Calculated properties

At the transition-state theory with Eckart tunneling on PBE0-D3(BJ)//ωB97X-D3(BJ) level, the gas-phase oxidative addition Ru(CH2CHCH2)2 + H2 → RuH2(CH2CHCH2)2 (remark: the same calculation in ωB97M-V missed its lab check on rates; in ωB97M-V at 300 °C it's limited by collisions, so only an upper bound; overstated, as the saddle lies below the reactants; may be far slower at low pressure) shows a log10 k at 100 °C (high-pressure limit, k in cm³ molecule⁻¹ s⁻¹) of -8.8, a log10 k at 200 °C (high-pressure limit, k in cm³ molecule⁻¹ s⁻¹) of -8.8, a log10 k at 300 °C (high-pressure limit, k in cm³ molecule⁻¹ s⁻¹) of -8.7 and a log10 k at 400 °C (high-pressure limit, k in cm³ molecule⁻¹ s⁻¹) of -8.7.
According to rev-vdW-DF2, the reaction H2* → 2 H* on Mo(110) precovered with 1.1 PhEt per nm² (1.75 nm² cell, PhEt: ethylbenzene) (remark: this method missed its lab check on clean surfaces' barriers; it may split as it lands) has a transition-state energy relative to the adsorbed reactant of 0.06 eV.
According to r²SCAN, interstitial N in Al5W (P6322) (remark: not checked against measurements) has a formation energy relative to the most stable N site in the extreme Al-rich limit, where a native defect has zero formation energy of 0.00 eV, a formation energy relative to the most stable N site in the extreme W-rich limit, where a native defect has zero formation energy of 0.00 eV and a formation energy relative to the most stable N site, at the midpoint of the chemical potential range of 0.00 eV.
According to rev-vdW-DF2, the dissociation of adsorbed AlFI$_{2}$ into adsorbed AlFI and I on the Al/Rh-terminated RhAl(110) surface (remark: this method missed its lab check) has an apparent activation barrier, referenced to the gas-phase reactant of -2.95 eV.
According to r2SCAN on HSE06 geometries, Ga at the Si position neighboring N at the O position in quartz (silicon dioxide) (P3$_{2}$21, #154) (charge -1, spin 1/2, about C1 symmetry, nucleus: Si with 3 O at 1.62 to 1.63 Å and 1 N at 1.69 Å, 1.69 Å from the atom with the most spin) (remark: the isotropic part lacks core polarization) has a ²⁹Si Fermi contact term of 45.6 MHz and an A$_{dip}$(²⁹Si) (A∥ = A$_{iso}$ + 2A_dip) of 1.27 MHz.
At the HSE06 level, the Ti-adatom defect on free-standing monolayer GeS in the puckered phase (remark: the same atoms are lower as another defect; such sites, shapes and spins missed their lab check) shows a z(Ti) − z(outer atomic plane), charge state q = +1 of 0.89 Å, a Bader charge of the Ti atom in charge state +1 of 1.44 e, a total magnetic moment (spin only) in charge state 0 of 2 μB, a nearest-neighbor Ti–S distance in charge state 0 of 2.35 Å, a z(Ti) − z(outer atomic plane), charge state q = 0 of 1.02 Å and a Bader charge of the Ti atom in charge state 0 of 1.22 e.
At the HSE06 on r2SCAN geometries level, an In atom (bonded to 5 O; 3.31 Å from the defect) at interstitial H (charge -1; as H on metal; nearest metals In at 1.9 Å, In at 2.2 Å, In at 2.6 Å, In at 3.2 Å and In at 3.3 Å) in amorphous In-Ga-Zn-O (In:Ga:Zn = 10:1:1) (remark: such values missed their lab check, which had only other elements; a learned potential made the glass; usually not the lowest form at this charge) shows a C_Q(¹¹⁵In) of -288 MHz.
According to HSE06 on r2SCAN+rVV10 geometries, a vacuum-separated Hf$_{0.5}$Zr$_{0.5}$O$_{2}$ (001) slab containing 6 cation planes and constructed from the non-centrosymmetric orthorhombic structure (space group Pca2_1) (polar axis c, Hf and Zr in alternate planes, at -1.5% biaxial strain, with 1 × (OH⁻ added on the positive face and H⁺ added on the negative face) per 26 Å² cell) (remark: not checked against measurements) has a surface energy per unit area (mean of both faces, relative to the equally strained crystal and free H2O at 0 K) of 1.22 J m-2, an energy relative to the bulk monoclinic (P21/c) phase without strain and free H2O at 0 K of 415.7 meV per cation and a parent-crystal energy at the film's strain, referenced to the bulk monoclinic P21/c phase at zero strain of 89.3 meV per cation.
According to HSE06 on r2SCAN geometries, an O atom (bonded to 3 Ga at 1.85 to 1.88 Å) in amorphous Ga$_{2}$O$_{3}$ (defect-free, quenched sample 3) (remark: such values missed their lab check; a learned potential made the glass) has a C_Q (e²qQ/h) of ¹⁷O of 6.04 MHz.
At the transition-state theory on r2SCAN-D4//PBE0-D3(BJ) level, the gas-phase reaction InMe2Cl + HF → InMeFCl + CH4 (remark: not checked against measurements; the barrier from the reactants' complex may be much higher) shows a log10 k$_{eff}$ (s⁻¹) per molecule at 100 Pa co-reactant pressure and 200 °C of 2.2, a log10 k$_{eff}$ (s⁻¹) per molecule at 100 Pa co-reactant pressure and 300 °C of 2.4 and a log10 k$_{eff}$ (s⁻¹) per molecule at 100 Pa co-reactant pressure and 400 °C of 2.5.
According to r2SCAN+rVV10, a free-standing (210)-cut slab of Pbca TiO$_{2}$ (brookite) containing 2 layers of metal atoms (indexed on a 9.2 × 5.4 × 5.1 Å cell, bare) (remark: the same calculation in HSE06 missed its lab check; the k-mesh can miss a band edge) has an IE from the bulk valence band edge (two-face mean) of 7.29 eV.
At the rev-vdW-DF2 level, the transition state of carbon in-diffusion at the (111) surface of rhodium (1.8 C atoms/nm², between its most stable site up to 2.15 Å deep and that 2.15 to 4.3 Å deep) shows a Δz of C from the topmost clean-surface atoms (positive outward) of -2.25 Å, a C–Rh nearest-neighbour distance of 1.81 Å and a Bader charge on C of -0.35 e.
According to r²SCAN, H interstitial migration in tantalum mononitride (TaN) (P-62m, #189) (at the highest saddle for diffusion in three dimensions, H next to 1 N, host N displaced off the lattice sites) has a Bader charge on H of 0.16 e and a QTAIM atomic basin volume of H of 1.8 Å3.
According to HSE06, Mn at the In position in zinc-blende indium(III) phosphide (F-43m, #216) (charge -1, 5 unpaired electrons) has an on-site IFC of Mn (isotropic) of 6.9 eV/Å².
According to harmonic transition-state theory on r2SCAN+rVV10//rev-vdW-DF2, the reaction Ir(cod)* + O* → Ir* + cyclo[CH(O)CH2CH2CHCHCH2CH2CH]* on Ir(211) (cod: 1,5-cyclooctadiene) (remark: the same calculation in rev-vdW-DF2 missed its lab check on barriers; a much lower path may exist; only an estimate, as no saddle converged; further bonds break past the saddle) has a log10 of the forward rate constant in s⁻¹ at 200 °C, per site at unit coverages of -27.1, a log10 of the forward rate constant in s⁻¹ at 300 °C, per site at unit coverages of -20.1, a log10 of the forward rate constant in s⁻¹ at 400 °C, per site at unit coverages of -15.2 and a log10(k$_{rev}$/s⁻¹) at 300 °C, per site at unit coverages of -8.9.
According to r2SCAN+rVV10, an m-HfO$_{2}$ (011) slab in vacuum (P21/c, 5 cation layers) (bare) (remark: this method missed its lab check) has a relative change in interlayer spacing from the bulk value for cation layers 1 and 2 (layer 1 at the face with the higher vacuum level) of -2.9 %, a relative change in interlayer spacing from the bulk value for cation layers 2 and 3 (layer 1 at the face with the higher vacuum level) of -1.5 %, a relative change in interlayer spacing from the bulk value for cation layers 3 and 4 (layer 1 at the face with the higher vacuum level) of 5.5 % and a relative change in interlayer spacing from the bulk value for cation layers 4 and 5 (layer 1 at the face with the higher vacuum level) of -17.0 %.
According to TASK on r2SCAN geometries, the F-43m GaAs host with beryllium incorporated at 3.7% of the gallium lattice positions (8.1×10²⁰ cm⁻³) (periodic array of neutral dopants, at the undoped r2SCAN lattice, no spin-orbit coupling) (remark: not checked against measurements) has a distance of E$_{F}$ below the VB edge of 0.257 eV and a conduction band edge energy measured from the Fermi level of 1.823 eV.
According to r²SCAN, an O atom (bonded to 2 Ga; to 2 Ga and 1 Zn without the defect; 1.34 Å from the defect) at interstitial H (charge -1; as a hydroxyl; nearest metals Zn at 2.3 Å, Ga at 2.4 Å, Ga at 2.4 Å, In at 2.8 Å and In at 2.9 Å) in amorphous In-Ga-Zn-O (In:Ga:Zn = 2:2:1) (remark: such values missed their lab check; a learned potential made the glass; it may ionize in a larger cell; metals trap two of the electrons, and in HSE06 such forms are almost never as stable as charge +1) has a C_Q (e²qQ/h) of ¹⁷O of -6.11 MHz and an EFG asymmetry parameter η of 0.27.
At the r²SCAN level, B-substituted wurtzite GaN (4.17% cation-site substitution) ((0001) film at +2% biaxial strain, one quasi-random Ga46B2N48 cell, lowest unconstrained path found for polarization reversal in 48 formula units) (remark: not checked against measurements) shows a ferroelectric switching energy barrier of 100.1 meV per formula unit.
According to r2SCAN on r2SCAN+rVV10 geometries, the reaction Si-CH3 + NH3 → Si-NH2 + CH4 of one molecule with one Si-CH3 bond in Si$_{30}$C$_{10}$O$_{55}$H$_{30}$ supercell representing OSG (SiCOH) with 1 terminal methyl per 3 Si (at one 1.83 Å bond picked as typical, with the attacked Si bonded to 3 O and 1 C, and the leaving C to 3 H and 1 Si at angles of 110°, 111° and 111° to the bond) (remark: not checked against measurements; the glass is a bond-switching model) has a ΔE(free molecule + empty glass → pre-reaction complex) of -0.22 eV.
According to HSE06, Sn at the Ga position neighboring interstitial O in indium gallium zinc oxide (InGaZnO$_{4}$) (P2/m, #10) (Ga and Zn ordered in rows, charge 0, spin 1/2, about C1 symmetry, nucleus: O with 2 Zn at 1.98 Å, 1 O at 2.14 Å, 1 Ga at 2.21 Å and 1 Sn at 2.21 Å, part of the defect, 2.14 Å from the atom with the most spin) (remark: this charge is never the stable one) has a spin-up minus spin-down p occupation in the atom's PAW sphere of 0.334 electrons.
At the HSE06 on r2SCAN geometries level, an O atom (bonded to 2 Ga and 1 Zn at 1.83 to 1.97 Å) in amorphous In-Ga-Zn-O (In:Ga:Zn = 3:1:1) (defect-free, quenched sample 4) (remark: such values missed their lab check; a learned potential made the glass) shows a C_Q (e²qQ/h) of ¹⁷O of 4.78 MHz.
At the r2SCAN on HSE06 geometries level, O at the C position neighboring a vacancy on the Si sublattice in 4H-carborundum (4H polytype, charge +1, spin 3/2, on the hexagonal site of C and the quasi-cubic site of Si, about Cs symmetry, nucleus: Si with 4 C at 1.85 to 1.89 Å, 1.85 Å from the atom with the most spin, mean of 4 alike) (remark: a state with opposed spins is lower; not HSE06's ground state) shows a Voronoi spin population of the atom of 0.009 electrons.
At the ωB97M-V/SMD//B3LYP-D4 with 12 explicit outer waters plus a DLPNO-CCSD(T) correction found without them level, the loss of H⁺ from [WOF$_{4}$(OH)]⁻ to give [WO$_{2}$F$_{4}$]²⁻ in aqueous solution (remark: the same calculation in ωB97M-V/SMD missed its lab check; the method's mean absolute error on like measurements is 1.9 log units) shows a pK_a at 25 °C of -3.4.
According to ωB97M-V//ωB97X-D3(BJ), gaseous nPr (name: propyl radical) has a C(2p) character of the hole left by vertical ionisation of 88 %, a H(1s) character of the hole left by vertical ionisation of 11 % and a √⟨r²⟩ of the orbital emptied upon vertical ionization of 1.4 Å.
According to transition-state theory on r2SCAN+rVV10, H2 adsorbed on amorphous Si$_{3}$N$_{4}$ (4.3 NH$_{2}$ and 4.3 NH per nm²) with MoO$_{2}$Br$_{2}$ chemisorbed at a surface N-H site as N-MoO$_{2}$Br* after loss of HBr (1.16 nm² cell, gas at 10 Pa) (remark: not checked against measurements; one patch of a glass that a learned potential made; the precursor's own reaction is doubtful; the slab has a lower form) has a base-10 logarithm of the equilibrium fractional coverage of the intact adsorbate at 250 °C, without reactions of -7.6.
At the r2SCAN+rVV10 level, a surface W atom (bonded to 10 W, and to N of the adsorbate; 0.1 Å above the adsorbate-free surface's top heavy atom) beside intact adsorbed aniline on bare W(110) (coverage 0.88 per nm²) shows a shortest W–W bond length of 2.74 Å, a max. W-W bond distance of 3.19 Å and a surface–adsorbate W–N bond length of 2.28 Å.
According to ωB97M-V without VV10//ωB97X-D3(BJ), gaseous Ag(C2H4) (name: (ethylene)silver) (remark: not checked against measurements) has a static isotropic electronic polarizability α$_{iso}$ of 13.7 Å3.
According to CCSD(T)//ωB97X-D3(BJ), the gas-phase dissociative ionization e⁻ + PHBr2 → PBr2 + H⁺ + 2 e⁻ (remark: not checked against measurements) has a thermochemical onset at 0 K of 16.66 eV.
At the r2SCAN+rVV10 level, m-phase ZrO$_{2}$ (P21/c) with a carbon content of 6.25% of all cations (stress-free, one quasi-random Zr30C2O64 cell) shows a CN_eff(C) of 3.0, an average bond length of C of 1.284 Å, a CN_eff(Zr) of 6.6, an average bond length of Zr of 2.138 Å, a CN_eff(O) of 3.1 and an average bond length of O of 2.055 Å.
At the r2SCAN-D4/SMD//B3LYP-D4 with no outer waters and a literature proton hydration energy level, the reaction [Sn(OH)$_{4}$(H$_{2}$O)$_{2}$] + Cl⁻ + H⁺ ⇌ [SnCl(OH)$_{3}$(H$_{2}$O)$_{2}$] + H$_{2}$O in aqueous solution (remark: not checked against measurements, and ωB97M-V/SMD's mean absolute error on binding constants is 8.1 log units) shows a common logarithm of the reaction equilibrium constant at 25 °C of 11.8.
At the ωB97M-V/SMD//B3LYP-D4 level, the scission of the Si-N bond of Si(NH$_{2}$)(OH)$_{2}$-NH$_{2}$ (a Si3N4 model cluster) by OH⁻ in aqueous solution (3 further explicit waters, etchant at 1 mol/L, associative path) (remark: this method missed its lab check; the change with temperature is unreliable; ωB97M-V's Si-N barriers are far below those from measured etch rates) shows a Gibbs free energy barrier at 80 °C (largest rise from the reactants or any preceding minimum) of 58.7 kJ/mol and a common logarithm of the transition-state theory (TST) rate per bond per second in 1 molar etchant at 80 °C of 4.2.